formula & space group & system & method & remark & result \\
\hline
V_N near the SiO2/GaN(1-100) interface & - & depth 1.8 Å in GaN from interface 2, 4 Ga nearest neighbours & HSE06 & one site in one model; the defect moves or rebonds away from this site; a charge may be bound only by the small cell & minimum Ga–Ga distance across the vacancy (q = +3) 3.10 angstrom \\
a-Ga2O3 & - & O atom (neighbours Ga at 1.84 Å (which has 4 O), Ga at 1.89 Å (5 O), Ga at 1.97 Å (5 O); H at 2.25 Å; 2.24 Å from the defect) at interstitial H (charge -1; as H on metal; nearest metals Ga at 1.5 Å, Ga at 2.4 Å, Ga at 3.1 Å, Ga at 3.2 Å and Ga at 3.3 Å) & LAK ΔSCF on r²SCAN geometries & not checked against measurements; a learned potential made the glass; usually not the lowest form at this charge; without the cell's charged background, about 0.2 eV higher per unit of positive charge & O 1s XPS binding energy shift vs. the mean over O atoms in the defect-free film -0.63 eV \\
Si(111), with one OH on each top Si atom & - & ordered monolayer of the aminosilane C14H16F17NSi (O-H* + R-SiMe2(NMe2) → O-SiMe2R* + HNMe2, R = 1H,1H,2H,2H-perfluorodecyl), 2.23 molecules per nm², 2 per cell & rev-vdW-DF2 & not checked against measurements & grafting energy per molecule from the vapour onto the ungrafted surface (favourable when negative) -1.42 eV; reaction energy per unit area relative to the uncoated surface and gas-phase molecules (negative = favorable) -3.2 eV/nm² \\
the aqueous cleavage of the In-O bond of InF2(H2O)-OIn(OH)2(H2O) (a cluster model of In2O3) by HCl & - & 3 further explicit waters, etchant at 1 mol/L, its parts already together, a path on which the metal first binds the new group & r²SCAN-D4/SMD//B3LYP-D4 & this method missed its lab check; includes the metal's uptake of water; the metal may hold too few waters; forms with a further bridge, which can be much lower, were left out & Gibbs energy of activation Δ‡G for TS1 measured from the isolated reactants (formation of the In-Cl bond, 25 °C) -90.3 kJ mol⁻¹; G(intermediate) − G(separated reactants) at 25 °C (bond intact, new non-aqua ligand on the metal) -137.2 kJ mol⁻¹; ΔG of TS2 vs. separated reactants (In–O cleavage, 25 °C) -102.5 kJ mol⁻¹; ΔG of the product complex vs. separated reactants (25 °C) -112.4 kJ mol⁻¹ \\
pristine Ta(110) & - & C atom (in C8H13Pt; bonded to H and 2 C, and to 3 Ta of the surface) of reacted Pt(MeCp)Me3 (split into C8H13Pt (on Ta) and CH3 (on Ta)), 0.81 nm⁻² coverage & RPBE ΔSCF on r²SCAN+rVV10 geometries & not checked against measurements; other products may be lower & core-level C 1s binding-energy shift (relative to C bonded to H, 2 C and Pt in gaseous Pt(MeCp)Me3, a mean over 2 such atoms, after adding the adsorbate-free surface's work function) -1.26 eV \\
IrCp(CO)2 adsorbed on Ir(111) precovered with 5.0 O per nm² & - & 1.61 nm² cell & optB88-vdW//rev-vdW-DF2 & the same calculation in rev-vdW-DF2 missed its lab check on clean surfaces; an adsorbate's ring lies on the surface, and has nearly left its metal & Ead (negative = bound) -2.75 eV; adsorption energy difference from the bare surface (positive if weaker) 0.70 eV \\
extra nickel atom in compacted amorphous SiO2 & - & q = +3, midgap Fermi level, mean over the most stable site in each supercell & r2SCAN & not checked against measurements; the glass is a bond-switching model; charge or spin leaves the guest in some cells; an electronic state is unsure & formation energy in the Ni-rich limit (bulk Ni reference) 7.98 eV; solution energy relative to an isolated Ni atom 3.38 eV \\
InAl3As4 & P-43m & Er on In's site, an ordered alloy & r2SCAN & - & QTAIM charge of the Er atom with the defect in the 0 charge state 1.72 e \\
amorphous InGaZnO4 & - & O atom (bonded to 2 In and 1 Ga; 3.50 Å from the defect) at an O vacancy holding one H (charge -1; as H on metal; the missing O was bonded to 3 In and 1 Zn; nearest metals In at 1.7 Å, Zn at 1.7 Å, In at 2.1 Å, In at 2.5 Å and Ga at 3.6 Å) & r2SCAN & such values missed their lab check; a learned potential made the glass; it may ionize in a larger cell; metals trap two of the electrons, and in HSE06 such forms are almost never as stable as charge +1 & C_Q(¹⁷O) 4.15 MHz; asymmetry ηQ of the quadrupole coupling tensor 0.49 \\
amorphous SiO2 surface bearing 1.4 free OH groups per square nanometer & - & etch step (*O)SiF3 + HF(g) + NH3(g) → *OH + NH3(g) + SiF4(g) (HF breaking the last Si-O back bond, with NH3 as the proton's relay; once the site has reacted with 2 HF), at the Si atom initially coordinated to three F at 1.56, 1.57 and 1.58 Å and one O at 1.59 Å, breaking the 1.59 Å bond, 1.45 nm² supercell & r²SCAN+rVV10 & one patch of a glass that a learned potential made; one site of one small amorphous model; the surface is metastable, as it has a lower form & length of the newly formed O–H bond in the product 0.96 angstrom \\
reaction H2* + Cl* → HCl* + H* on Si-terminated C54-TiSi2(111) precovered with 10.3 Cl per nm² & - & cell cross-section 1.36 nm^2 & RPBE//rev-vdW-DF2 & the layer has a lower arrangement that the search missed; the barrier may be far too high, as the path may not begin at the reactant's lowest pose; the surface itself rearranges; may include a further rebuilding of the surface; a lower path, on which other bonds change too, may exist & change in apparent activation energy relative to the clean surface, both measured from the gas phase 1.63 eV \\
isolated system of two neutral lutetium atoms & - & ΔE = E_pair − ΣE_atom, lowest electronic state identified & scalar-relativistic ωB97M-V & not checked against measurements & two-body interaction energy at 0.4 Å separation 9608.7 eV; two-body interaction energy at 0.45 Å separation 6635.9 eV; two-body interaction energy at 0.5 Å separation 4709.3 eV; two-body interaction energy at 0.6 Å separation 2418.4 eV; two-body interaction energy at 0.7 Å separation 1300.1 eV; two-body interaction energy at 0.8 Å separation 733.1 eV \\
elementary step SiCl2I2* → SiClI2* + Cl* at the Si/Ti-terminated (0001) surface of Ti5Si3 & - & - & RPBE//rev-vdW-DF2 & the program warned about an electronic state; it probably has a faster way to split; only an estimate, as no saddle converged; a reactant or product has no intact minimum & energy of the activated complex relative to the reactant in the gas phase -1.27 eV \\
Si dangling bond backed by two Si and one Ge near the SiO2/Si0.75Ge0.25(110) interface, with the Si0.75Ge0.25 strained to Si & - & 0.8 Å into the Si0.75Ge0.25 from interface 2, total charge +1, reaction: Si-H + H in a bond of the channel → bare Si + H2 & HISS & one path at one site in one model; an end point may not be fully relaxed; more than one step, with one saddle converged; the same calculation in HSE06 missed its lab check & energy of the transition structure minus the summed energies of a lone neutral dangling bond, a gas-phase H2 molecule and a hole at the Si0.75Ge0.25 VB maximum 0.66 eV \\
reaction AlH3(N(CH3)3)* → AlH3* + N(CH3)3* on Al-terminated Al3Ta(110) precovered with 7.2 Br per nm² & - & cell cross-section 1.4 nm^2 & RPBE//rev-vdW-DF2 & the surface itself rearranges; the layer has a lower arrangement that the search missed; may include a further rebuilding of the surface; the saddle is mainly another motion than the bond's breaking; the reactant is unbound in this method, so this means little & activation energy from the adsorbed reactant 0.58 eV \\
one Cl2 molecule on free-standing monolayer h-BN with a triangular 16-atom hole (ten B and six N) whose 12 rim atoms are replaced by O & - & the relaxed defect's two sides differ, and one is called the upper, in its physisorption well on the way in from above & HSE06-D3(BJ) on r²SCAN+rVV10 geometries & - & calculated Γ-point band gap (112-atom sheet supercell) 4.92 eV \\
fluorinated wurtzite ZnO(10-10) with 11.9 F/nm² & - & ligand transfer F* + Ga(NMe2)3 → NMe2* + GaF(NMe2)2, which hands NMe2 to a top Zn atom (originally bonded to 4 F and 1 O), 1.34 nm^2 surface supercell & RPBE//r²SCAN+rVV10 & not checked against measurements; the surface is metastable, as it has a lower form & adsorption energy before reaction (negative if bound) 0.26 eV; reaction energy from the separated reactants to the separated products -0.44 eV \\
one adsorbed Na atom on the bare (10-10) surface of GaN & - & - & transition-state theory on rev-vdW-DF2 & the same calculation in r2SCAN+rVV10 missed its lab check on barriers; the prefactor is assumed, and may be tenfold off; only a scale, as the barrier is under 3 kT & per-path rate constant for hopping in the lowest-barrier direction at 250 °C 8.7e+11 s⁻¹; per-path rate constant for hopping in the lowest-barrier direction at 400 °C 2e+12 s⁻¹ \\
Nb_3 on clean AlN(10-10) & - & best structure from the search, no reaction with the substrate & rev-vdW-DF2 & the same calculation in r2SCAN+rVV10 missed its lab check; the flat form isn't level & binding energy per atom relative to isolated adatoms (positive = bound) 1.29 eV; binding energy of one atom to the rest of the adsorbed cluster, relative to an isolated adatom (positive if bound) 2.48 eV; per-atom energy with the bulk metal as zero 1.88 eV \\
missing O atom with S added, near the boundary of amorphous HfO2 on amorphous SiO2 & - & depth in a-HfO2 = 1.2 Å, relative to interface 1 & HISS & one site in one model; the passivant doesn't stay bonded at the defect; the defect moves or rebonds away from this site; includes a wider rearrangement of the stack; an unsure charge correction; the same calculation in HSE06 missed its lab check & (+6/+4) charge transition level above the a-HfO2 VBM 2.26 eV \\
amorphous phase of In-Ga-Zn-O with 2:1:2 cation stoichiometry & - & O atom (of a hydroxyl; neighbours Zn at 1.92 Å (which has 4 O), In at 2.46 Å (4 O), In at 2.59 Å (6 O); H at 0.992 Å; 0.99 Å from the defect) at interstitial H (charge -1; as a hydroxyl; nearest metals Zn at 2.5 Å, In at 2.8 Å, In at 3.0 Å, In at 3.1 Å and Zn at 3.2 Å) & r2SCAN & not checked against measurements; a learned potential made the glass; metals trap two of the electrons, and in HSE06 such forms are almost never as stable as charge +1; without the cell's charged background, about 0.2 eV higher per unit of positive charge; with the core hole its sign may differ & initial-state ΔBE(O 1s) vs. the O mean in the defect-free film 0.01 eV; initial-state contribution to the O 1s binding energy shift, referenced to the same atom with no defect present -0.51 eV \\
amorphous phase of In-Ga-Zn-O with 10:1:1 cation stoichiometry & - & In atom (bonded to 6 O; to 5 O without the defect; 2.31 Å from the defect) at interstitial H (charge -1; as a hydroxyl; nearest metals In at 2.3 Å, Zn at 2.4 Å, In at 2.5 Å, In at 2.7 Å and In at 2.9 Å) & r2SCAN & such values missed their lab check, which had only other elements; a learned potential made the glass; it may ionize in a larger cell; metals trap two of the electrons, and in HSE06 such forms are almost never as stable as charge +1; includes a lasting rearrangement of the glass & ¹¹⁵In nuclear quadrupole coupling constant (C_Q) 370 MHz; asymmetry ηQ of the quadrupole coupling tensor 0.38 \\
sinoite (disilicon dinitride oxide) & - & Cr-for-Si substitution (CrSi), charge -1, spin 3/2, about C1 symmetry, nucleus: Si with 1 O at 1.64 Å and 3 N at 1.69 to 1.74 Å, 2.99 Å from the atom with the most spin & HSE06 & the isotropic part lacks core polarization & ²⁹Si A-tensor principal component of least magnitude -7.90 MHz; ²⁹Si A-tensor principal component of second-largest magnitude -8.09 MHz; largest-magnitude principal value of the ²⁹Si hyperfine tensor -10.2 MHz \\
freestanding (001)-oriented nonpolar Pbcn ZrO2 thin film with a thickness of 6 cation layers & - & hkl in the 5.0 × 5.6 × 5.2 Å cell setting, 1 H2O/28 Å² adsorbed on each face & r²SCAN+rVV10 & not checked against measurements; the Pbcn crystal isn't quite a minimum; it may have no barrier to the lower form; sensitive to the arrangement of H; only metastable; the k-mesh can miss a band edge & electron affinity from the bulk CBM, averaged over both surfaces 1.51 eV \\